Relaxed structures from a DFT study of an N vacancy near the interface of Si3N4 on Si(111)

They can include metastable forms and reference structures, such as a clean host or a free molecule. Learned potentials proposed many of the starting structures, and made any amorphous part.

A periodic cell (H25N82Si172, charge -3), relaxed in r2SCAN:
279
Lattice="11.5491 0 0 0 13.3358 0 -0.9832 0.6514 26.3475" pbc="T T T"
Si 1.605 3.391 0.508
Si 7.427 6.495 0.5
Si 11.14 6.69 0.491
Si 3.612 6.934 0.565
Si 11.223 0.313 0.746
Si 5.265 3.604 0.734
Si 1.777 10.187 0.66
Si 5.687 10.214 0.726
Si 3.489 0.19 0.783
Si 9.313 10.241 0.949
Si 9.344 3.373 1.025
Si 7.487 0.185 1.161
Si 1.643 5.693 1.189
Si 11.312 9.003 1.282
Si 7.47 8.851 1.403
Si 5.43 5.768 1.548
Si 3.68 9.108 1.457
Si 1.574 12.397 1.506
Si 3.476 2.384 1.592
Si 7.255 2.477 1.626
Si 9.328 5.658 1.62
Si 5.464 12.409 1.566
Si 11.328 2.41 1.739
Si 9.433 12.427 1.817
Si 1.673 5.687 3.673
Si 11.323 9.016 3.729
Si 7.445 8.981 3.805
Si 3.633 9.056 3.819
Si 3.555 2.389 3.933
Si 5.508 5.751 3.907
Si 1.633 12.397 3.876
Si 5.485 12.41 3.906
Si 7.385 2.418 3.962
Si 11.307 2.38 4.047
Si 9.36 5.709 3.953
Si 9.425 12.392 4.098
Si 1.694 7.9 4.533
Si 3.571 4.62 4.64
Si 9.403 7.949 4.622
Si 7.426 11.242 4.606
Si 3.575 11.268 4.614
Si 5.487 1.284 4.721
Si 7.421 4.623 4.717
Si 11.328 4.625 4.661
Si 5.524 7.956 4.681
Si 11.339 11.21 4.686
Si 1.675 1.252 4.756
Si 9.334 1.302 4.761
Si 1.703 7.901 6.928
Si -0.241 4.603 7.026
Si 3.602 4.593 7.023
Si 9.389 7.937 6.986
Si 5.522 7.951 7.033
Si -0.218 11.27 7.024
Si 3.6 11.27 6.955
Si 7.425 11.272 6.982
Si 1.689 1.265 7.101
Si 5.522 1.283 7.068
Si 9.348 1.275 7.108
Si 7.453 4.61 7.058
Si 1.705 10.133 7.706
Si 9.373 10.169 7.703
Si 1.673 3.503 7.849
Si -0.221 6.82 7.751
Si 3.613 6.799 7.793
Si 7.451 6.833 7.781
Si 5.51 10.18 7.793
Si -0.247 13.504 7.843
Si 3.624 13.46 7.799
Si 5.546 3.504 7.857
Si 9.374 3.491 7.86
Si 7.418 13.479 7.869
Si 1.711 10.169 10.03
Si 9.38 10.171 10.023
Si -0.215 6.805 10.098
Si 7.436 6.817 10.127
Si 3.651 13.448 10.133
Si 1.67 3.508 10.225
Si 5.593 3.496 10.241
Si 9.365 3.461 10.237
Si 3.642 6.77 10.161
Si 5.512 10.179 10.155
Si -0.231 13.538 10.217
Si 7.417 13.469 10.264
Si -0.222 9.062 10.701
Si 3.636 2.345 10.822
Si 3.577 9.009 10.825
Si 7.473 9.057 10.797
Si 9.376 5.72 10.856
Si 1.72 12.377 10.881
Si 9.397 12.353 10.878
Si 1.701 5.742 11.004
Si -0.253 2.43 11.111
Si 5.571 5.709 11.088
Si 5.493 12.343 11.118
Si 7.47 2.334 11.164
Si -0.246 9.066 12.989
Si 3.631 2.335 13.118
Si 3.484 9.021 13.141
Si 7.425 9.078 13.106
Si 9.368 5.79 13.175
Si 9.407 12.329 13.2
Si 1.704 12.428 13.223
Si 1.784 5.788 13.398
Si -0.274 2.557 13.543
Si 5.609 5.727 13.526
Si 7.495 2.289 13.643
Si 5.418 12.29 13.564
Si 9.381 8.039 13.831
Si -0.173 11.236 13.886
Si 1.69 1.353 14.021
Si 5.467 8.089 13.954
Si 7.477 11.229 14.014
Si 3.66 4.471 14.072
Si 1.539 8.037 14.09
Si -0.248 5.028 14.209
Si 3.408 11.079 14.201
Si 9.565 1.052 14.286
Si 5.334 1.192 14.335
Si 7.637 4.653 14.324
N 9.675 8.237 15.548
H 7.679 11.013 15.481
N 5.473 8.738 15.556
N 0.174 11.202 15.629
N 1.969 1.461 15.734
N 3.555 3.884 15.684
H 7.061 2.245 15.794
N -0.561 5.88 15.822
N 1.029 8.403 15.817
N 3.021 10.37 15.835
H 9.355 9.131 15.911
N 9.901 13.597 15.859
N 8.063 4.85 16.027
N 4.787 1.23 16.066
H 6.238 8.39 16.131
Si 3.359 2.25 16.307
Si -0.459 7.623 16.316
Si 1.345 10.073 16.331
H 1.57 0.77 16.375
Si 9.682 5.046 16.632
Si 4.409 9.56 16.629
H -0.34 3.21 16.674
Si -0.543 12.393 16.657
N 7.114 2.337 16.808
N 10.239 3.429 16.867
N 7.091 13.088 17.24
Si 8.821 13.383 17.2
Si 7.077 4.011 17.279
Si 4.017 4.423 17.275
Si 5.959 1.188 17.368
H 8.071 7.87 17.365
N 5.611 4.711 17.529
N 5.228 10.748 17.528
H 3.534 7.588 17.647
H 3.533 12.379 17.606
H 1.966 5.429 17.679
N 9.721 11.943 17.686
N 0.705 13.041 17.717
N 3.271 2.887 17.886
N 4.049 8.439 17.859
N 2.91 5.535 18.031
N 10.74 8.195 18.028
N 1.001 10.37 18.027
Si 6.638 11.581 17.973
N 9.494 5.877 18.129
H 0.364 0.539 18.192
Si 9.614 2.763 18.305
Si 9.11 7.503 18.327
N 9.387 1.082 18.439
N 7.855 10.431 18.468
N 3.236 12.108 18.538
N 8.141 3.662 18.664
Si 1.572 11.905 18.717
H 10.079 5.526 18.881
N 5.131 1.443 19.012
Si 0.048 9.328 19.038
Si 4.51 11.101 19.143
Si 9.23 11.208 19.129
H 0.115 3.589 19.176
N -0.615 2.939 19.439
Si 4.835 8.35 19.429
H 7.336 1.085 19.548
Si 3.76 2.565 19.454
Si 7 9.346 19.492
N 5.908 12.082 19.456
Si 3.087 5.604 19.743
N 8.164 7.849 19.819
Si 8.691 0.671 19.945
H 1.629 1.732 19.915
N 10.324 10.144 20.002
N 3.715 7.149 20.099
Si 7.77 4.239 20.201
Si 5.57 13.582 20.16
N 4.051 4.159 20.283
N 6.567 5.444 20.347
N 1.167 9 20.345
N 4.199 9.791 20.309
N 8.591 12.331 20.308
N 1.482 11.966 20.445
N 2.434 1.972 20.489
N 1.529 6.124 20.536
Si 6.542 7.079 20.553
H 8.733 8.045 20.649
Si 2.238 7.713 20.787
Si 10.36 3.178 21.02
N 9.273 4.548 20.958
N 9.168 1.822 21.16
N 6.774 3.255 21.247
Si 5.488 4.409 21.25
N 7.138 9.888 21.171
N 4.363 12.957 21.258
Si 1.344 10.481 21.368
N 6.545 0.679 21.561
Si 2.761 12.505 21.608
Si 7.702 11.494 21.667
N 0.341 3.919 21.794
Si 10.19 10.067 21.77
Si 0.679 5.584 21.91
Si 7.602 1.967 21.972
Si 3.773 9.656 22.036
Si 2.066 1.956 22.206
N 6.526 7.34 22.277
N 2.725 10.933 22.33
N 2.732 8.264 22.361
N 0.125 10.43 22.509
Si 9.421 5.046 22.552
N -0.828 6.191 22.562
Si 6.576 8.979 22.556
N 9.084 11.13 22.563
Si 5.483 13.142 22.561
N 9.599 8.676 22.765
N 2.416 13.669 22.764
N 5.176 4.973 22.905
N 6.523 11.893 22.988
H 2.637 5.519 23.083
N 5.056 9.563 23.103
N 0.595 1.918 23.195
N 3.324 2.687 23.251
N 1.709 5.891 23.286
N 9.95 3.601 23.405
N 8.053 5.479 23.372
Si 0.1 3.525 23.494
Si 6.455 6.089 23.459
N 7.806 1.899 23.673
Si 10.484 7.473 23.668
Si 1.983 7.559 23.763
Si 8.891 9.913 23.781
Si 3.29 1.066 24.027
Si 4.376 3.843 24.023
N 4.956 13.904 24.007
N 0.429 8.215 24.134
N 7.277 9.549 24.089
Si 5.939 10.671 24.076
Si 0.181 9.953 24.172
Si 6.351 1.519 24.565
Si 9.123 2.66 24.594
Si 0.582 1.706 24.906
N 5.59 2.972 24.888
N 10.159 10.175 24.89
H 3.908 8.005 24.966
H 2.022 11.194 24.97
Si 8.365 5.687 25.05
N 0.628 3.487 25.171
H 6.264 3.648 25.244
N 6.735 6.414 25.216
N 9.685 6.875 25.152
N 2.968 7.676 25.166
H 4.962 12.281 25.243
H 3.326 5.537 25.336
N 1.117 10.847 25.263
H 10.114 11.089 25.323
N 2.158 0.989 25.386
N 10.349 1.457 25.356
N 3.852 4.675 25.414
N 5.065 11.276 25.391
N 8.556 4.015 25.622
H 7.659 13.313 25.616
N 7.054 0.749 25.868
H 8.133 11.279 25.859

A periodic cell (H25N82Si172, charge -1), relaxed in r2SCAN:
279
Lattice="11.5491 0 0 0 13.3358 0 -0.9832 0.6514 26.3475" pbc="T T T"
Si 1.637 3.391 0.511
Si 7.474 6.5 0.452
Si 11.174 6.672 0.48
Si 3.646 6.944 0.56
Si 1.782 10.191 0.614
Si 11.232 0.306 0.739
Si 5.304 3.62 0.683
Si 5.693 10.224 0.704
Si 3.504 0.192 0.761
Si 9.321 10.245 0.917
Si 9.372 3.372 1
Si 7.498 0.191 1.128
Si 1.679 5.696 1.188
Si 11.32 9.007 1.233
Si 7.48 8.858 1.371
Si 3.684 9.12 1.437
Si 5.472 5.775 1.521
Si 1.587 12.395 1.486
Si 3.519 2.39 1.562
Si 7.276 2.484 1.596
Si 9.353 5.656 1.603
Si 5.475 12.416 1.55
Si 11.348 2.407 1.728
Si 9.434 12.425 1.799
Si 1.69 5.7 3.67
Si 11.334 9.022 3.699
Si 7.455 8.99 3.776
Si 3.64 9.068 3.8
Si 3.574 2.398 3.908
Si 7.396 2.427 3.936
Si 9.368 5.715 3.935
Si 5.527 5.758 3.884
Si 1.64 12.4 3.859
Si 5.492 12.42 3.89
Si 11.318 2.386 4.032
Si 9.429 12.399 4.079
Si 1.699 7.918 4.532
Si 3.582 4.628 4.635
Si 9.406 7.958 4.609
Si 3.578 11.279 4.616
Si 7.426 11.254 4.6
Si 1.685 1.262 4.742
Si 5.495 1.298 4.715
Si 9.337 1.312 4.75
Si 7.428 4.632 4.716
Si 11.334 4.635 4.657
Si 5.529 7.968 4.665
Si 11.337 11.215 4.679
Si 1.7 7.92 6.929
Si -0.248 4.615 7.021
Si 3.596 4.607 7.023
Si 9.383 7.949 6.974
Si 5.52 7.966 7.019
Si -0.232 11.275 7.02
Si 3.594 11.281 6.962
Si 7.414 11.284 6.974
Si 1.685 1.276 7.087
Si 5.515 1.298 7.065
Si 9.339 1.291 7.096
Si 7.447 4.623 7.06
Si 1.689 10.152 7.728
Si 9.352 10.18 7.711
Si -0.232 6.836 7.754
Si 3.612 6.818 7.798
Si 7.439 6.851 7.788
Si 5.502 10.191 7.807
Si -0.261 13.519 7.837
Si 3.612 13.476 7.808
Si 1.659 3.514 7.852
Si 5.534 3.521 7.875
Si 9.363 3.505 7.87
Si 7.406 13.495 7.869
Si 9.345 10.182 10.034
Si -0.231 6.822 10.099
Si 7.418 6.837 10.137
Si 1.681 10.184 10.054
Si 3.626 13.468 10.141
Si 1.643 3.519 10.228
Si 9.346 3.481 10.248
Si 3.638 6.79 10.166
Si 5.498 10.193 10.173
Si -0.262 13.555 10.206
Si 5.567 3.52 10.265
Si 7.393 13.49 10.262
Si -0.265 9.077 10.723
Si 3.606 2.364 10.844
Si 3.557 9.027 10.836
Si 9.356 5.745 10.867
Si 7.447 9.066 10.854
Si 1.681 12.404 10.887
Si 9.365 12.371 10.878
Si 1.69 5.761 10.994
Si -0.283 2.439 11.129
Si 5.559 5.737 11.13
Si 5.467 12.368 11.126
Si 7.444 2.352 11.175
Si -0.297 9.079 13.011
Si 3.594 2.364 13.14
Si 3.469 9.052 13.145
Si 9.369 5.811 13.183
Si 7.406 9.083 13.177
Si 9.36 12.349 13.198
Si 1.641 12.475 13.224
Si 1.792 5.813 13.372
Si -0.317 2.562 13.569
Si 5.624 5.757 13.59
Si 5.383 12.329 13.567
Si 7.46 2.311 13.654
Si 9.361 8.036 13.926
Si -0.229 11.254 13.883
Si 5.43 8.126 14.024
Si 7.434 11.254 14.024
Si 1.653 1.386 14.062
Si 3.662 4.504 14.077
Si 1.521 8.065 14.06
Si -0.231 5.024 14.165
Si 3.351 11.138 14.153
Si 9.507 1.049 14.321
Si 5.301 1.23 14.347
Si 7.68 4.654 14.363
H 7.633 11.055 15.49
N 9.662 8.139 15.65
N 5.376 8.812 15.618
N 0.081 11.192 15.621
N 3.548 3.924 15.685
N 1.935 1.504 15.775
H 7.142 2.115 15.805
N -0.482 5.817 15.777
N 1.027 8.422 15.77
N 2.93 10.479 15.775
N 9.769 13.521 15.86
N 8.198 4.756 16.043
N 4.76 1.272 16.07
H 9.299 8.98 16.092
H 6.18 8.578 16.197
Si 3.337 2.299 16.331
Si -0.397 7.562 16.327
Si 1.283 10.102 16.311
H 1.489 0.843 16.418
Si 9.85 4.901 16.64
Si 4.232 9.638 16.612
H -0.243 2.996 16.663
Si 10.86 12.32 16.674
N 7.172 2.227 16.818
N 10.338 3.247 16.839
Si 8.69 13.294 17.203
Si 7.173 3.926 17.258
Si 4.09 4.452 17.26
N 6.974 12.994 17.254
Si 5.928 1.16 17.375
N 5.707 4.638 17.465
H 3.261 7.649 17.553
N 5.054 10.713 17.641
N 9.533 11.786 17.637
H 3.409 12.544 17.572
H 2.087 5.519 17.686
N 0.513 13.04 17.735
N 3.628 8.571 17.784
N 3.292 2.96 17.896
H 8.33 7.722 17.943
N 3.041 5.624 18.019
N -0.577 8.065 18.043
N 0.968 10.413 18.011
Si 6.52 11.489 18.038
H 0.135 0.523 18.208
N 9.896 5.656 18.159
Si 9.677 2.621 18.292
N 9.357 0.955 18.436
N 7.629 10.209 18.53
N 3.115 12.306 18.515
N 8.242 3.599 18.635
Si 9.536 7.23 18.634
Si 1.468 11.969 18.711
N 5.137 1.484 19.003
H 10.081 5.081 18.967
Si 0.09 9.316 19.025
Si 9.076 11.026 19.096
H 0.211 3.358 19.188
Si 4.34 11.286 19.184
Si 4.494 8.578 19.274
Si 3.818 2.653 19.456
N -0.562 2.762 19.459
N 5.821 12.113 19.472
H 7.324 1.034 19.559
Si 6.777 9.083 19.608
Si 3.206 5.683 19.733
Si 8.668 0.569 19.948
H 1.812 1.604 19.915
N 10.286 10.073 19.951
N 3.806 7.255 20.129
Si 7.875 4.224 20.158
N 4.174 4.261 20.247
Si 5.54 13.627 20.165
N 6.791 5.553 20.321
N 9.122 7.236 20.294
N 3.98 9.954 20.282
N 8.488 12.223 20.257
N 1.175 9.016 20.352
N 2.505 2.082 20.486
N 1.447 11.992 20.451
N 1.645 6.131 20.555
Si 7.408 7.117 20.592
Si 2.258 7.747 20.812
Si 10.41 3.036 21.036
N 9.382 4.428 20.954
H 9.821 6.906 20.951
N 9.166 1.724 21.159
N 6.828 3.299 21.193
Si 5.624 4.543 21.186
N 7.005 9.879 21.166
N 4.322 12.953 21.248
Si 1.306 10.51 21.373
N 6.481 0.733 21.567
Si 7.645 11.433 21.639
Si 2.712 12.545 21.629
Si 10.138 9.962 21.726
N 0.465 3.869 21.817
Si 7.596 1.977 21.938
Si 0.779 5.551 21.914
Si 3.711 9.729 22.057
Si 2.054 2.071 22.189
N 6.672 7.365 22.202
N 2.716 8.308 22.379
N 2.653 10.991 22.395
Si 9.489 4.984 22.531
N 0.064 10.39 22.478
N 9.034 11.04 22.51
Si 5.449 13.152 22.55
N -0.756 6.144 22.556
Si 6.534 8.97 22.559
N 2.41 13.76 22.728
N 9.601 8.623 22.824
N 5.252 5.029 22.863
N 6.496 11.902 22.968
H 2.708 5.559 23.126
N 5.013 9.558 23.1
N 0.587 1.905 23.214
N 3.321 2.758 23.257
N 8.123 5.471 23.33
N 1.766 5.907 23.307
N 9.991 3.564 23.4
Si 6.536 6.126 23.396
Si 0.137 3.519 23.52
N 7.808 1.912 23.645
Si 10.516 7.433 23.677
Si 1.995 7.582 23.778
Si 8.869 9.878 23.777
Si 3.284 1.123 23.999
Si 4.426 3.897 23.976
N 4.94 13.928 24
N 7.241 9.553 24.094
Si 0.143 9.948 24.145
Si 5.919 10.683 24.059
N 0.435 8.211 24.159
Si 6.35 1.535 24.533
Si 9.132 2.634 24.575
Si 0.584 1.688 24.908
N 5.613 3.002 24.859
N 10.131 10.194 24.891
H 1.987 11.215 24.901
Si 8.406 5.664 25.013
H 3.92 8.072 24.96
N 0.647 3.477 25.192
H 6.313 3.667 25.188
N 6.796 6.427 25.172
N 9.737 6.819 25.159
N 2.995 7.703 25.171
N 1.096 10.856 25.222
H 4.916 12.294 25.213
H 3.42 5.617 25.31
H 10.096 11.136 25.261
N 2.17 0.989 25.376
N 10.351 1.443 25.358
N 3.916 4.736 25.378
N 5.052 11.295 25.377
N 8.575 4 25.6
H 7.642 13.313 25.576
N 7.063 0.766 25.839
H 8.126 11.304 25.84

A periodic cell (H25N82Si172, charge -1), relaxed in r2SCAN:
279
Lattice="11.5491 0 0 0 13.3358 0 -0.9832 0.6514 26.3475" pbc="T T T"
Si 7.448 6.497 0.426
Si 11.16 6.694 0.441
Si 1.621 3.401 0.487
Si 3.636 6.956 0.516
Si 11.214 0.325 0.724
Si 5.286 3.609 0.688
Si 1.765 10.204 0.665
Si 5.681 10.224 0.714
Si 3.482 0.196 0.773
Si 9.302 10.247 0.928
Si 9.354 3.403 0.96
Si 7.488 0.188 1.136
Si 1.665 5.709 1.151
Si 11.302 9.011 1.247
Si 7.464 8.854 1.379
Si 3.674 9.117 1.442
Si 5.45 5.777 1.497
Si 1.562 12.413 1.503
Si 5.46 12.42 1.55
Si 3.493 2.396 1.565
Si 7.271 2.487 1.584
Si 9.34 5.675 1.574
Si 11.324 2.427 1.704
Si 9.428 12.431 1.802
Si 1.68 5.709 3.646
Si 11.322 9.027 3.709
Si 7.446 8.992 3.782
Si 3.634 9.066 3.804
Si 3.56 2.404 3.909
Si 7.392 2.433 3.926
Si 9.359 5.728 3.913
Si 5.516 5.763 3.866
Si 1.626 12.412 3.869
Si 5.483 12.425 3.887
Si 11.304 2.397 4.014
Si 9.424 12.404 4.081
Si 1.691 7.919 4.53
Si 3.571 4.636 4.623
Si 11.324 4.645 4.64
Si 9.396 7.962 4.615
Si 3.569 11.284 4.609
Si 7.418 11.259 4.597
Si 1.669 1.274 4.743
Si 5.488 1.304 4.706
Si 9.33 1.319 4.746
Si 7.421 4.64 4.699
Si 5.522 7.966 4.668
Si 11.329 11.22 4.687
Si 1.693 7.918 6.926
Si -0.254 4.619 7.009
Si 3.588 4.611 7.014
Si 7.441 4.626 7.046
Si 9.376 7.948 6.979
Si 5.513 7.963 7.022
Si -0.237 11.277 7.025
Si 3.589 11.285 6.953
Si 7.409 11.286 6.971
Si 1.675 1.282 7.088
Si 5.511 1.298 7.058
Si 9.336 1.293 7.093
Si 1.688 10.152 7.718
Si 9.346 10.181 7.711
Si 1.653 3.52 7.849
Si -0.237 6.835 7.756
Si 3.603 6.817 7.801
Si 7.433 6.849 7.79
Si 5.495 10.193 7.797
Si -0.266 13.521 7.843
Si 3.606 13.48 7.803
Si 5.529 3.522 7.862
Si 9.358 3.508 7.861
Si 7.403 13.497 7.868
Si 1.687 10.183 10.041
Si 9.343 10.181 10.033
Si -0.233 6.819 10.104
Si 7.413 6.83 10.139
Si 3.623 13.468 10.14
Si 1.641 3.521 10.228
Si 9.343 3.479 10.241
Si 3.629 6.786 10.171
Si 5.493 10.193 10.16
Si -0.262 13.553 10.215
Si 5.565 3.513 10.252
Si 7.395 13.487 10.264
Si -0.258 9.081 10.707
Si 3.604 2.364 10.844
Si 3.557 9.027 10.835
Si 7.437 9.066 10.842
Si 9.352 5.739 10.87
Si 1.683 12.397 10.888
Si 9.366 12.366 10.888
Si 1.683 5.757 11.01
Si -0.285 2.442 11.129
Si 5.551 5.724 11.12
Si 5.466 12.365 11.121
Si 7.442 2.351 11.172
Si -0.284 9.083 12.991
Si 3.595 2.356 13.143
Si 3.476 9.05 13.146
Si 9.357 5.802 13.187
Si 7.389 9.079 13.161
Si 9.373 12.34 13.211
Si 1.655 12.454 13.229
Si 1.78 5.806 13.396
Si -0.31 2.568 13.57
Si 5.608 5.726 13.574
Si 5.391 12.321 13.563
Si 7.462 2.305 13.655
Si 9.36 8.044 13.864
Si -0.214 11.245 13.906
Si 5.425 8.082 14.007
Si 7.44 11.244 14.026
Si 1.654 1.368 14.05
Si 3.644 4.484 14.105
Si 1.526 8.067 14.056
Si -0.249 5.038 14.198
Si 3.373 11.126 14.177
Si 9.519 1.054 14.314
Si 5.305 1.217 14.347
Si 7.661 4.646 14.365
H 7.626 11.036 15.492
N 9.679 8.208 15.572
N 5.359 8.677 15.633
N 0.113 11.199 15.647
N 3.528 3.893 15.712
N 1.94 1.464 15.761
H 7.12 2.084 15.818
N -0.527 5.86 15.804
N 1.037 8.432 15.764
N 2.979 10.46 15.806
N 9.797 13.555 15.864
H 9.326 9.067 15.985
N 4.769 1.239 16.073
N 8.151 4.755 16.051
H 6.134 8.371 16.219
Si 3.334 2.253 16.334
Si -0.416 7.619 16.3
Si 1.316 10.095 16.337
H 1.499 0.8 16.404
Si 4.274 9.565 16.627
H -0.244 3.112 16.684
Si 9.785 4.967 16.669
Si 10.894 12.354 16.683
N 7.179 2.179 16.832
N 10.335 3.337 16.873
Si 8.704 13.338 17.206
Si 7.153 3.89 17.272
Si 4.063 4.398 17.299
H 3.167 7.615 17.328
N 6.999 12.949 17.301
Si 5.929 1.101 17.388
N 5.679 4.576 17.489
H 8.219 7.729 17.576
N 9.565 11.847 17.646
H 3.485 12.398 17.58
N 3.536 8.481 17.713
N 5.173 10.562 17.655
N 0.579 13.033 17.742
N 3.268 2.885 17.912
H 2.05 5.343 17.87
N 10.872 8.18 17.988
N 0.992 10.387 18.048
N 3.015 5.547 18.11
Si 6.589 11.407 18.084
H 0.217 0.515 18.231
N 9.725 5.773 18.177
Si 9.684 2.669 18.307
N 9.383 0.995 18.441
Si 9.363 7.394 18.443
N 3.19 12.138 18.516
N 8.227 3.607 18.643
N 7.747 10.196 18.601
Si 1.52 11.939 18.72
N 5.12 1.385 19.007
H 10.121 5.301 18.98
Si -0.028 9.398 19.041
Si 9.11 11.152 19.124
H 0.188 3.449 19.19
Si 4.431 11.108 19.158
Si 3.677 8.294 19.389
Si 3.775 2.519 19.468
N -0.551 2.812 19.461
N 5.849 12.016 19.511
H 7.344 1.106 19.574
Si 3.328 5.563 19.808
Si 7.39 8.94 19.799
H 1.634 1.712 19.915
N 8.781 7.878 19.944
Si 8.686 0.629 19.954
N 4.479 6.865 19.971
N 10.293 10.269 19.993
Si 7.864 4.258 20.162
N 4.113 9.774 20.233
Si 5.558 13.546 20.174
N 4.155 4.063 20.311
N 8.482 12.293 20.291
N 6.681 5.455 20.351
Si 6.115 7.035 20.407
N 1.457 12.009 20.448
N 2.439 1.951 20.49
N 0.846 9.068 20.508
N 1.746 6.105 20.578
Si 2.002 7.829 20.711
H 9.229 7.791 20.848
N 9.383 4.51 20.906
Si 10.41 3.105 21.035
N 9.214 1.75 21.179
N 6.896 3.24 21.203
Si 5.611 4.354 21.222
N 7.147 9.839 21.24
N 4.341 12.951 21.275
Si 1.236 10.567 21.412
N 6.515 0.69 21.573
Si 2.738 12.518 21.616
Si 7.666 11.465 21.68
N 0.436 3.899 21.796
Si 10.173 10.119 21.768
Si 0.796 5.561 21.91
Si 7.64 1.935 21.957
Si 3.715 9.654 22.006
Si 2.054 1.97 22.203
N 6.307 7.34 22.174
N 2.726 8.238 22.27
N 2.675 10.933 22.321
Si 9.481 5.08 22.476
N -0.743 6.209 22.498
Si 6.508 8.938 22.568
N 0.052 10.593 22.578
N 9.041 11.138 22.591
Si 5.464 13.142 22.571
N 9.621 8.692 22.755
N 2.401 13.677 22.775
N 5.241 4.905 22.87
N 6.496 11.883 22.984
N 5.002 9.596 23.072
N 0.578 1.908 23.195
H 2.688 5.539 23.163
N 3.317 2.687 23.258
N 8.104 5.584 23.264
N 1.748 5.901 23.329
N 9.971 3.626 23.362
Si 6.458 6.101 23.357
Si 0.123 3.531 23.489
Si 10.533 7.492 23.614
N 7.813 1.907 23.665
Si 2.008 7.59 23.724
Si 8.857 9.886 23.775
Si 3.283 1.071 24.026
Si 4.403 3.829 23.994
N 4.948 13.903 24.022
N 0.458 8.265 24.093
N 7.231 9.506 24.091
Si 5.909 10.663 24.061
Si 0.142 9.996 24.182
Si 6.358 1.515 24.555
Si 9.131 2.686 24.552
Si 0.573 1.702 24.897
N 5.597 2.964 24.902
H 3.934 8.075 24.927
N 10.113 10.153 24.918
Si 8.387 5.729 24.953
H 1.951 11.287 24.959
N 6.757 6.433 25.139
N 9.725 6.884 25.103
N 2.999 7.729 25.126
N 0.638 3.487 25.165
H 6.289 3.651 25.204
H 4.94 12.279 25.221
N 10.342 1.477 25.346
H 3.346 5.546 25.297
N 1.081 10.881 25.281
H 10.054 11.087 25.307
N 2.148 0.986 25.388
N 3.881 4.691 25.376
N 5.059 11.278 25.388
N 8.562 4.059 25.557
H 7.663 13.298 25.598
H 8.11 11.293 25.845
N 7.065 0.738 25.853
